1. orthorhombic Zr2SeS in Ama2, #40: r2SCAN meta-GGA density of states within about 0.4 eV of the Fermi level 0.564 states/eV per atom
2. triclinic C5H10N10S2 in P-1, #2: r2SCAN+D3(BJ) (remark: doubtful: two programs disagree under rVV10) volume 11.7 Å³/atom
3. cubic TaRuPd4 intermetallic in F-43m, #216, in the unit cell of TaRuNi4: SevenNet-0 (machine-learned potential) longitudinal speed of sound in a polycrystal 6.642 km/s, transverse speed of sound in a polycrystal 2.033 km/s, elastic Debye temperature 299.1 K
4. hexagonal Ba5Ga5Cd intermetallic in P-6m2, #187: DFT (PBEsol) density of states within about 0.4 eV of the Fermi level 0.640 states/eV per atom